We ran HSE06 hybrid DFT on SeS₂ (No. 1) and found that its calculated lowest direct bandgap is 2.19 eV and its calculated E_gap with SO coupling is 2.08 eV.
We ran HSE06 hybrid DFT on ordered HgI₁.₅Cl₀.₅ (No. 25) and found that its calculated lowest direct bandgap is 1.87 eV, its calculated E_gap with SO coupling is 1.60 eV and its calculated minimum direct band gap with spin-orbit coupling is 1.60 eV.